HSE06 hybrid DFT run on Na₂LaBiSe₃S [Pm, monoclinic] (remark: doubtful: it includes the strain energy of another functional's geometry) finished: alloy formation enthalpy from the P2/m parent compounds Na₂LaBiS₄ and Na₂LaBiSe₄ = 9.845 meV per atom
GGA-PBEsol run on ZrTa2AlC2 [P63mc] (remark: without LO-TO splitting) finished: highest-frequency Γ mode without LO–TO splitting = 663 cm-1
WC run on ZrV₂B₆ [P6/mmm, hexagonal] finished: DOS near E_F (about ±0.2 eV) = 0.392 states/eV per atom
GGA-PBEsol run on Eu₂Ag₂Al [Immm, orthorhombic] finished: v_t (polycrystal) = 1.715 km/s, elastic Debye temperature θ_D = 198.0 K